[hybrid DFT (HSE06)] F on O's site in amorphous InGaZnO4, at an O site originally bonded to Zn at 1.91 Å, In at 2.16 Å, In at 2.16 Å, In at 2.29 Å, Fermi level at the conduction band minimum, against ½F2 and ½O2 (remark: a learned potential made the glass; not checked against measurements; one site in one model; includes a lasting rearrangement of the glass): formation energy in charge state -1 = 1.40 eV
[RPBE//rev-vdW-DF2] Ni(cyclo[CCHCHCHCH])(CH2CHCH2) adsorbed on Ni/Si-terminated NiSi(111) (remark: the same calculation in rev-vdW-DF2 missed its lab check): formation energy relative to Ni(s), CH4(g) and H2(g) = 9.30 eV
[RPBE//rev-vdW-DF2] CH2CCHCH adsorbed at the (011) face of PtSi with Si termination (axis convention b < a < c) (remark: the same calculation in rev-vdW-DF2 missed its lab check): E_f (vs. CH4(g), H2(g)) = 4.76 eV
[rev-vdW-DF2] cyclo[CCCH2CHCCCH2CH]* on Ir(111) (remark: this method missed its lab check): E_f (vs. CH4(g), H2(g)) = 7.50 eV
[rev-vdW-DF2] CH3CO/Ru(0001) (remark: this method missed its lab check): energy of formation from CH4(g), H2O(g) and H2(g) = 1.38 eV
[hybrid DFT (HSE06)] V_O defect in the interface region of a-Al2O3 on a-In3GaZn2O8, 0.4 Å into the amorphous Al2O3 from interface 1, at a site bonded to 3 Al, Fermi level at the VBM of amorphous In3GaZn2O8, against O2 molecules (remark: one site in one model; not checked against measurements): defect formation energy in charge state +1 = 3.19 eV, defect formation energy in charge state 0 = 6.01 eV
[optB88-vdW//rev-vdW-DF2] Si-terminated (10-11) slab of hexagonal MoSi2 with adsorbed cyclic CH2CH2CH2CH2CH (remark: the same calculation in rev-vdW-DF2 missed its lab check): E_f (vs. CH4(g), H2(g)) = 3.10 eV
[rev-vdW-DF2] SiH3 adsorbed on Mo(110) precovered with 4.5 N(CH3)2 per nm², 1.12 nm² cell (remark: this method missed its lab check on clean surfaces; the layer rearranges into a higher form than its reference, and a lower one may exist): E_f (vs. SiH4(g), H2(g)) = -1.52 eV, change in adsorption energy relative to the clean surface (positive = weaker binding) = 0.59 eV
[HISS] interstitial H near the interfaces of the HfO2/SiO2 stack on Si(001), 1.6 Å into the amorphous SiO2 from interface 1, the upper (001) face of Si against SiO2, bonded to 1 Si at charge +1, bonded to 1 Si at charge -1, Fermi level at the VBM of Si, against H2 molecules (remark: one site in one model; not checked against measurements): defect formation energy in charge state -1 = 1.52 eV
[RPBE//rev-vdW-DF2] SiHF surface species on a CoSi2(111) slab with silicon termination (remark: the same calculation in rev-vdW-DF2 missed its lab check): energy of formation from HF(g), SiH4(g) and H2(g) = -1.49 eV
[RPBE//rev-vdW-DF2] MoNCl2 adsorbed on Mo/N-terminated β-Mo2N(001) (remark: the same calculation in rev-vdW-DF2 missed its lab check): formation energy taking Mo(s), HCl(g), NH3(g) and H2(g) as the reference states = -1.83 eV
[r2SCAN+rVV10//rev-vdW-DF2] Co(CH3C(CH2)CH3)(tmeda)Cl adsorbed on Al/Co-terminated CoAl(110), tmeda: tetramethylethylenediamine (remark: the same calculation in rev-vdW-DF2 missed its lab check; a bond is so stretched that an adsorbate may be little more than its pieces; the energy of spin polarization is rev-vdW-DF2's; the slab's lower magnetic state isn't used): formation energy relative to Co(s), CH4(g), NH3(g), HCl(g) and H2(g) = 7.76 eV
[RPBE//rev-vdW-DF2] CH2C(O)CH2O/Cu(111) (remark: the same calculation in rev-vdW-DF2 missed its lab check): energy of formation from CH4(g), H2O(g) and H2(g) = 5.88 eV
[rev-vdW-DF2] SiF2CH3 adsorbed on C49 TiSi2(021) with Si termination (a < c < b setting) (remark: this method missed its lab check): formation energy relative to CH4(g), SiH4(g), HF(g) and H2(g) = -3.08 eV
[HSE06 (relaxed in HSE06)] single F-for-O substitution in an amorphous oxide with cation composition In:Ga:Zn = 1:4:1, at an O site originally bonded to Ga at 1.83 Å, Ga at 1.87 Å, Ga at 1.97 Å, Fermi level at the conduction band minimum, against ½F2 and ½O2 (remark: a learned potential made the glass; not checked against measurements; one site in one model): formation energy in charge state +1 = -0.02 eV
[r2SCAN+rVV10//rev-vdW-DF2] Pt(111) with adsorbed SiH2OC(CH3)(CHC(CH3)(O)) (remark: the same calculation in rev-vdW-DF2 missed its lab check; some starts fell apart, so it may be short-lived): formation energy relative to CH4(g), H2O(g), SiH4(g) and H2(g) = 2.63 eV
[r2SCAN+rVV10//rev-vdW-DF2] CCHCHCC adsorbed on Rh(211) (remark: the same calculation in rev-vdW-DF2 missed its lab check; the slab's lower magnetic state isn't used): E_f (vs. CH4(g), H2(g)) = 5.40 eV
[HISS] single N-for-O substitution in an amorphous oxide with cation composition In:Ga:Zn = 10:1:1, at an O site originally bonded to In at 2.11 Å, In at 2.18 Å, In at 2.20 Å, In at 2.44 Å, Fermi level at the conduction band minimum, against ½N2 and ½O2 (remark: a learned potential made the glass; not checked against measurements, and a related check on crystals missed; one site in one model): formation energy in charge state +1 = 5.04 eV, formation energy in charge state -1 = 4.05 eV
[rev-vdW-DF2] SiH2CH3 adsorbed on Ru/Si-terminated CsCl-type RuSi(110) (remark: this method missed its lab check): energy of formation from CH4(g), SiH4(g) and H2(g) = -1.16 eV
[optB88-vdW//rev-vdW-DF2] Sc(CH3CH(CH2)CH3)I2 adsorbed on the Al/Sc-terminated Al3Sc(111) surface (remark: the same calculation in rev-vdW-DF2 missed its lab check): formation energy taking Sc(s), CH4(g), HI(g) and H2(g) as the reference states = -3.50 eV
[HSE06 (relaxed in HSE06)] N on O's site in amorphous In-Ga-Zn oxide (In:Ga:Zn = 3:1:2), at an O site originally bonded to Ga at 1.88 Å, Zn at 1.98 Å, In at 2.11 Å, In at 2.27 Å, Fermi level at the conduction band minimum, against ½N2 and ½O2 (remark: a learned potential made the glass; not checked against measurements, and a related check on crystals missed; one site in one model; may include the glass's own relaxation; a lower form of another sort isn't counted): formation energy in charge state 0 = 4.83 eV
[r2SCAN+rVV10//rev-vdW-DF2] Al(CH3)Cp adsorbed on Al-terminated RuAl(100) (remark: the same calculation in rev-vdW-DF2 missed its lab check): formation energy relative to Al(s), CH4(g) and H2(g) = 6.27 eV
[r2SCAN+rVV10//rev-vdW-DF2] adsorbed CH3CH2CH2CH on Co/Si-terminated CoSi(100) (remark: the same calculation in rev-vdW-DF2 missed its lab check; the slab's lower magnetic state isn't used): E_f (vs. CH4(g), H2(g)) = 2.52 eV
[DD-PBE0] N on O's site in amorphous In-Ga-Zn oxide (In:Ga:Zn = 5:1:6), at an O site originally bonded to Ga at 1.83 Å, Zn at 1.90 Å, In at 2.20 Å, Fermi level at the conduction band minimum, against ½N2 and ½O2 (remark: a learned potential made the glass; not checked against measurements, and a related check on crystals missed; one site in one model): formation energy in charge state +1 = 4.72 eV, formation energy in charge state -1 = 4.09 eV